Computed values

| formula | system | theory | remark | result |
|---|---|---|---|---|
| cubic LiZn(110)/C-type Lu2O3(110) stack | - | r2SCAN+rVV10 with HSE06 band edges | this method failed a lab check: a barrier's change between two metals on one substrate | E_c − E_F at the interface 1.84 eV; E_F − E_v at the interface 3.88 eV |
| GaN/amorphous Zn0.8Mg0.2O interface | - | r²SCAN | a learned potential made the glass | density of the insulating layer 4.860 g cm⁻³; gate dielectric optical permittivity ε_opt 3.910 |
| monoclinic Ga4GeO8(001)/kesterite Cu2ZnGeTe4(100) junction | - | r2SCAN+rVV10 with HSE06 band edges | - | valence band step from Cu2ZnGeTe4 to Ga4GeO8 -3.81 eV; conduction band step from Cu2ZnGeTe4 to Ga4GeO8 0.05 eV |
| As_Si substitutional impurity at the TiN(001)∥Si(001) interface | 1.35×10¹⁴ cm⁻² | HSE | an idealized interface; the same calculation in r2SCAN failed its lab check | electron Schottky barrier height 0.38 eV; hole barrier height 0.77 eV |
| orthorhombic Nb5B6(010) deposited on trigonal Li2ZrF6(10-11) | - | r2SCAN+rVV10 | - | shortest nearest-neighbour distance across the interface 2.03 Å; interface dipole potential -0.07 eV |
| monolayer WSSe (S side down) on Mg(10-10) | - | r2SCAN+rVV10 with HSE06 band edges | this method failed a lab check: a barrier's change between two contacts, against spectra | E_c − E_F at the interface 0.297 eV; E_F − E_v at the interface 1.633 eV |
| hexagonal BeO(11-20) deposited on cubic Fe(100) | - | r2SCAN+rVV10 | this method missed its lab check | out-of-plane static permittivity of the film's bulk crystal 6.71; bulk high-frequency dielectric constant of the film material along the film normal 2.95 |
| Si(110)/WB2 interface | - | r²SCAN | - | interface energy E_int 1.66 J/m^2 |
| rhombohedral Y2C(0001) deposited on rhombohedral SrCN2(01-12) | - | r2SCAN+rVV10 | this method failed a lab check: work of separation | work of separation 0.87 J/m^2 |
| cubic ScAl3(100) deposited on rhombohedral NaRhO2(10-14) | - | r2SCAN+rVV10 | - | shortest nearest-neighbour distance across the interface 1.85 Å; interface dipole potential 0.35 eV |
| Li(110)/PbO(001) stack | - | r2SCAN+rVV10 with HSE06 band edges | - | E_c − E_F at the interface 0.16 eV |
| Mg3Si2O5(OH)4 bilayer (space group No. 185) | - | r2SCAN+rVV10 | this method failed a lab check: normal stiffness | layer-breathing force constant per unit area (K_z) 77.3 GPa/nm |
| Cu(001)/LiCl(001) stack | - | r2SCAN+rVV10 with HSE06 band edges | - | E_c − E_F at the interface 3.70 eV |
| RuAl(110)/baddeleyite-structured HfO2(−111) stack | - | r2SCAN+rVV10 | this method failed a lab check: a work of adhesion's change between two substrates | work of separation 1.49 J/m^2; W_ad (capped at 2γ_metal) 1.49 J/m^2; equilibrium wetting angle θ_eq 117 deg |
| hexagonal Hf(0001)/trigonal BaZnO2(0001) stack | - | r2SCAN+rVV10 with HSE06 band edges | this method failed a lab check: a barrier's change between two metals on one substrate | E_c − E_F at the interface 0.53 eV; E_F − E_v at the interface 3.45 eV |
| monoclinic HfS3(001) deposited on cubic GaSb(110) | - | r2SCAN+rVV10 | - | work of separation 0.24 J/m^2; shortest nearest-neighbour distance across the interface 3.63 Å; interface dipole potential 0.15 eV |
| interface of AlN with Al0.375Ga0.625N on AlN(0001) | - | HSE06+SOC | - | conduction band step from AlN to Al0.375Ga0.625N -0.971 eV; theoretical band gap of AlN 5.636 eV; theoretical band gap of Al0.375Ga0.625N 4.133 eV |
| interface of Zn0.75Mg0.25Se with Ge on Ge(110) | - | HSE06+SOC | this method failed a lab check: barrier for electrons | conduction band step from Zn0.75Mg0.25Se to Ge -0.119 eV |
| TiSi2(010) (Cmcm) deposited on orthorhombic perovskite SrRuO3(010) | - | r2SCAN+rVV10 | - | work of separation 4.32 J/m^2; shortest nearest-neighbour distance across the interface 1.85 Å; contact potential difference -1.08 eV |
| tetragonal AgYTe2(001)/triclinic HfZrO4(001) [baddeleyite (001)] junction | - | r2SCAN+rVV10 with HSE06 band edges | - | valence band step from HfZrO4 to AgYTe2 2.85 eV; conduction band step from HfZrO4 to AgYTe2 -1.08 eV |
| SiO2/Si(111):Sb_Si, interface site, abrupt model | 0.65×10¹⁴ cm⁻² | r²SCAN | a nearly equal site gives another shift; includes band bending; an idealized interface; this method failed its lab check | dopant-induced potential step at the SiO2/Si interface (positive when SiO2 bands rise relative to Si) -0.36 eV |
| Al3Sc(111) on TiO2(001) (anatase structure) | - | r2SCAN+rVV10 | - | equilibrium interface separation d_eq 1.63 Å |
| In2AsP(001)/Ru2B3 interface | - | r2SCAN with HSE06 band edges | this method failed its lab check | E_c − E_F at the interface 0.11 eV; E_F − E_v at the interface 0.65 eV |
| tetragonal AgInSe2(103) deposited on chalcopyrite AgGaTe2(103), lattice match 3 | - | r2SCAN+rVV10 | - | work of separation 1.12 J/m^2; smallest atom-to-atom distance between the two slabs 2.43 Å; interface dipole energy -0.13 eV |